Boltzmann equation in the hybrid HSE06, with Na's mass set to 85.5 gives Na2PtO2 (Immm) (temperature: 300, mass of: Na, mass: 85.5) a relative coherence contribution to the lattice thermal conductivity at 300 K (BTE, HSE06, mass of one element modified) of 1.08 %, a four-phonon scattering fraction for heat-carrying phonons at 300 K (BTE, HSE06, one element's mass changed) of 21.0 %, a MFP above which phonons carry half of the heat at 300 K (HSE06 Boltzmann transport, mass of one element altered) of 24.7 nm, an a-axis lattice thermal conductivity at 300 K (BTE, HSE06, atomic mass of one element modified) of 5.61 W m⁻¹ K⁻¹, a lattice thermal conductivity along the b axis at 300 K from the Boltzmann transport equation in HSE06 with the atomic mass of one element changed of 24.13 W m⁻¹ K⁻¹ and a lattice thermal conductivity along the c axis at 300 K (BTE, HSE06) with the atomic mass of one element altered of 5.50 W m⁻¹ K⁻¹.